## bilayer of GaSe-type GaInS2 (S-Ga-In-S from the bottom) on SnSe2 in AbC BccB stacking, stacking sequence read from the bottom up, capital letters denote anions, lattice-matched by strain
rev-vdW-DF2 with spin-orbit coupling results
remark: not checked against measurements
valence band maximum relative to the vacuum above (at Γ): -6.180 eV
share of the valence band maximum on layer 1 from the bottom: 100 %
share of the valence band maximum on layer 2 from the bottom: 0.00 %
conduction band minimum relative to the vacuum above (at M): -5.638 eV
share of the conduction band minimum on layer 1 from the bottom: 96 %
share of the conduction band minimum on layer 2 from the bottom: 4 %

## Janus monolayer Si$_2$SeTe of SnS type with Si–Se in the top sublayer and Si–Te in the bottom sublayer, polar input structure, geometry optimized
GGA-PBEsol results
remark: not checked against measurements; another form is lower than the polar one
valence band maximum relative to the vacuum above: -3.841 eV
conduction band minimum relative to the vacuum above: -3.674 eV

## 6-layer MoS$_2$ in AbA BcB CaC BcB CaC BcB stacking, anion positions in capital letters, lowest atomic plane first
rev-vdW-DF2 with spin-orbit coupling results
remark: not checked against measurements
valence band maximum relative to the vacuum above (at Γ): -5.476 eV
share of the valence band maximum on layer 1 from the bottom: 2 %
share of the valence band maximum on layer 2 from the bottom: 13 %
share of the valence band maximum on layer 3 from the bottom: 31 %
share of the valence band maximum on layer 4 from the bottom: 30 %
share of the valence band maximum on layer 5 from the bottom: 20 %

## a bilayer of GaSe-type Ga2SeTe (Se-Ga-Ga-Te from the bottom) on ZrSe2 in AbC BccB stacking, sites lettered from the bottom, anions in capitals, strained to a common lattice
optB86b-vdW results
remark: not checked against measurements; rough, as the gap is nearly or fully closed
valence band maximum relative to the vacuum above: -4.901 eV
conduction band minimum relative to the vacuum above: -4.860 eV

## SnSSe (S-Sn-Se from the bottom) on ZrSe$_2$ bilayer in AbC BcA stacking, stacking sequence read from the bottom up, capital letters denote anions, lattice-matched by strain
LDA results
remark: not checked against measurements; rough, as the gap is nearly or fully closed
valence band maximum relative to the vacuum above: -5.506 eV
conduction band minimum relative to the vacuum above: -5.451 eV

## ZrSSe (S-Zr-Se from the bottom) on ZrSe$_2$ bilayer in AbC BcA stacking, stacking sequence read from the bottom up, capital letters denote anions, lattice-matched by strain
rev-vdW-DF2 with spin-orbit coupling results
remark: not checked against measurements; rough, as the gap is nearly or fully closed
valence band maximum relative to the vacuum above (at Γ): -5.606 eV
share of the valence band maximum on layer 1 from the bottom: 99 %
share of the valence band maximum on layer 2 from the bottom: 1 %
conduction band minimum relative to the vacuum above (at M): -5.542 eV
share of the conduction band minimum on layer 1 from the bottom: 67 %
share of the conduction band minimum on layer 2 from the bottom: 33 %

## an antiparallel bilayer of H-WTe2 on ZrS2 in AbC AcA stacking, sites lettered from the bottom, anions in capitals, strained to a common lattice
rev-vdW-DF2 with spin-orbit coupling results
remark: not checked against measurements; rough, as the gap is nearly or fully closed
valence band maximum relative to the vacuum above (at K): -4.693 eV
share of the valence band maximum on layer 1 from the bottom: 0.00 %
share of the valence band maximum on layer 2 from the bottom: 100 %
conduction band minimum relative to the vacuum above (at M): -4.937 eV
share of the conduction band minimum on layer 1 from the bottom: 98 %
share of the conduction band minimum on layer 2 from the bottom: 2 %

## BP/MoSSe bilayer with BP on top and MoSSe ordered S-Mo-Se from the bottom, in AbA Ca stacking, stacking sequence read from the bottom up, capital letters denote anions, lattice-matched by strain
HSE06 on r2SCAN+rVV10 geometries results
remark: not checked against measurements
valence band maximum relative to the vacuum above (at K): -5.397 eV
share of the valence band maximum on layer 1 from the bottom: 55 %
share of the valence band maximum on layer 2 from the bottom: 45 %
conduction band minimum relative to the vacuum above (at K): -4.111 eV
share of the conduction band minimum on layer 1 from the bottom: 5 %
share of the conduction band minimum on layer 2 from the bottom: 95 %